Calculated properties

## reaction Ru(CH3NC(CH2)NCH3)(Me-amd)* → Ru(Me-amd)* + CH3NC(CH2)NCH3* on Ru(10-11), Me-amd: N,N'-dimethylacetamidinate
RPBE//rev-vdW-DF2 results
remark: this method puts whole depositions too far uphill
reaction energy (each species adsorbed separately): 0.27 eV